CW [P-6m2, hexagonal], structure type WC, shear plane (11-20), shear direction [0001], other σ_ij = 0 by r2SCAN meta-GGA → stiffness of the softest long-wavelength acoustic wave (at 17.5% shear strain) 20.9 GPa
AlFe [Pm-3m, cubic], (112)[-1-11] shear loading, all other σ_ij = 0 by r2SCAN meta-GGA (remark: a lower, probably false magnetic state was set aside; run without spin, though a magnetic state lies lower at the highest stress; past the first instability in r2SCAN) → stiffness of the softest long-wavelength acoustic wave (at 10.5% shear strain) 67.2 GPa, stiffness of the softest long-wavelength acoustic wave (at 14% shear strain) 62.0 GPa, stiffness of the softest long-wavelength acoustic wave (at 24.5% shear strain) 19.4 GPa
CdTe [F-43m, cubic], compressive loading in the [100] direction, uniaxial stress state by r2SCAN meta-GGA → stiffness of the softest long-wavelength acoustic wave (at 20% compressive strain) 3.6 GPa, stiffness of the softest long-wavelength acoustic wave (at 26% compressive strain) 4.2 GPa, stiffness of the softest long-wavelength acoustic wave (at 28% compressive strain) 4.9 GPa
W [Pm-3n, cubic], A15-type structure, tensile axis [110], uniaxial stress state by r2SCAN meta-GGA (remark: past the first instability in r2SCAN) → stiffness of the softest long-wavelength acoustic wave (at 17.5% tensile strain) 31.8 GPa
RhAl [Pm-3m], in tension along [110], other stresses relaxed by r2SCAN meta-GGA → stiffness of the softest long-wavelength acoustic wave (at 7.5% tensile strain) 0.5 GPa
BaF2 [Fm-3m, cubic], C1 (fluorite) structure, fully relaxed tensile deformation in the [110] direction by r2SCAN meta-GGA → stiffness of the softest long-wavelength acoustic wave (at 12.5% tensile strain) 14.1 GPa, stiffness of the softest long-wavelength acoustic wave (at 15% tensile strain) 9.3 GPa
Al2Cu [I4/mcm, tetragonal], C16 phase, pure shear stress on the (110) plane in the [1-11] direction by r2SCAN meta-GGA → stiffness of the softest long-wavelength acoustic wave (at 17.5% shear strain) 9.3 GPa
Mo5Si3 [I4/mcm], W5Si3-type structure, in shear on (010) along [001], other stresses relaxed by r2SCAN meta-GGA → stiffness of the softest long-wavelength acoustic wave (at 21% shear strain) 11.8 GPa
Zr [P6_3/mmc, hexagonal], (0001)[2-1-10] shear loading, all other σ_ij = 0 by r2SCAN meta-GGA → stiffness of the softest long-wavelength acoustic wave (at 15.8% shear strain) 4.8 GPa
Al3Nb [I4/mmm, tetragonal], D0₂₂-type, tensile strain along [100] with all other stress components relaxed by r2SCAN meta-GGA → stiffness of the softest long-wavelength acoustic wave (at 10% tensile strain) 56.7 GPa, stiffness of the softest long-wavelength acoustic wave (at 12.5% tensile strain) 38.8 GPa
RuSi [Pm-3m, cubic], (110)[001] shear loading, all other σ_ij = 0 by r2SCAN meta-GGA → stiffness of the softest long-wavelength acoustic wave (at 7% shear strain) 81.2 GPa, stiffness of the softest long-wavelength acoustic wave (at 10.5% shear strain) 73.6 GPa
O2Si [P4_2/mnm, tetragonal], rutile type, tensile loading in the [001] direction, transverse and shear stresses relaxed by r2SCAN meta-GGA (remark: past the first instability in r2SCAN) → stiffness of the softest long-wavelength acoustic wave (at 17.5% tensile strain) 79.4 GPa, stiffness of the softest long-wavelength acoustic wave (at 20% tensile strain) 53.7 GPa
BaZrO3 [Pm-3m], cubic perovskite structure, in tension along [100], other stresses relaxed by r2SCAN meta-GGA → stiffness of the softest long-wavelength acoustic wave (at 2.5% tensile strain) 86.4 GPa
Al3Sc [Pm-3m, cubic], L1₂ structure, shear on (110) along [1-10], all other stresses relaxed by r2SCAN meta-GGA → stiffness of the softest long-wavelength acoustic wave (at 17.5% shear strain) 4.8 GPa
OZn [P6_3mc, hexagonal], wurtzite, uniaxial strain perpendicular to the (10-10) plane, in-plane lattice parameters fixed by r2SCAN meta-GGA → stiffness of the softest long-wavelength acoustic wave (at 15% tensile strain) 30.4 GPa
Al2Pt [Fm-3m, cubic], cubic fluorite, constant equitriaxial tension of 2 GPa plus stretching along [100], other σ components relaxed, Δσ and Δε taken from the equitriaxial state by r2SCAN meta-GGA (remark: past the first instability in r2SCAN) → stiffness of the softest long-wavelength acoustic wave (at 10% tensile strain) -4.0 GPa, stiffness of the softest long-wavelength acoustic wave (at 12.5% tensile strain) -14.0 GPa, stiffness of the softest long-wavelength acoustic wave (at 20% tensile strain) -34.5 GPa, stiffness of the softest long-wavelength acoustic wave (at 30% tensile strain) -58.6 GPa, stiffness of the softest long-wavelength acoustic wave (at 45% tensile strain) -27.6 GPa